First-principles data

Task: estimate the r2SCAN meta-GGA result for the (010) surface of AgSn5 (Cmmm) (14.7 Å film).
Answer: mean nearest-neighbor separation 3.136 Å, slab thickness d between the centres of the outermost atoms 12.23 Å and minimum nearest-neighbour distance 3.091 Å